Calculated properties

- Cu(100) with 0.5 ML Cl in fourfold hollows, c(2×2), reaction RuO4 → RuO3(Cl)* + O* (insertion of its Ru=O into the surface's bond to Cl, with what it took from the surface in brackets, in which further bonds part too), 1.01 nm² periodic slab model: r2SCAN+rVV10 (remark: the saddle may be that of another motion) Ru–Cl separation at the saddle point for the bond that forms 2.50 Å, O–Cu separation at the saddle point for the bond that forms 1.93 Å, smallest of the 4 scissile chlorine–copper bond distances at the transition state 3.06 Å, longest chlorine–copper distance in the transition state among the 4 such bonds broken in the reaction 4.56 Å, lower bound on ν<sub>imag</sub> of the transition state 57 cm⁻¹, ΔZPE‡ relative to the separated reactants -0.01 eV